Computed values

SrNbO3 (space group Imma) was studied in r²SCAN, for the best-conducting or the mean polarisation, where its lowest plasmon energy for the electric field along the most conductive direction or averaged over directions equals 2.22 eV.
Within DFT (LDA), orthorhombic LaAsO (space group Cmcm, no. 63) is found to have a K_0 of 81 GPa.
InGeI3 (space group R3c) was studied in r²SCAN+rVV10, where its enthalpy of formation equals -0.33 eV per atom.
Within r²SCAN+rVV10, triclinic Cu3Cd6In3Sn2S14 (space group P1, no. 1) is found to have a density of 4.81 g/cm^3, an energy above the lowest-energy combination of other phases of 37 meV atom⁻¹ and a cohesive energy of 3.44 eV per atom.
Within r²SCANh, monoclinic ZnWO3F2 (space group C2/m, no. 12) is found to have a calculated E_gap of 4.86 eV.
BiSe (space group C2/m) was studied in rev-vdW-DF2, where its enthalpy of formation equals -0.07 eV per atom. Experiment gives BiSe (P-3m1) a formation enthalpy of -46.1 kJ/mol, or -0.2389 eV/atom (298.15 K).
rhombohedral Zn2SiO4 (space group R-3, no. 148) was studied in DFT-PBEsol, where its calculated direct gap E_g^dir equals 2.85 eV. As measured, it has a band gap of 5.4 eV (willemite).
Within the bands' velocities (r²SCAN, with PBEsol's spin-orbit correction), AcInGa (space group P63mc) (spin-orbit: if heavy) is found to have a plasma energy ħω_p (r2SCAN) of 3.19 eV.